Calculated properties

Formula	Space group	Theory	Remark	Cell volume per atom [Å^3/atom]
Au1 Ni7	Fm-3m, No. 225	HSE06	doubtful: the cells may be in different spin or electronic states, so their differences needn't come from the stated change	12.3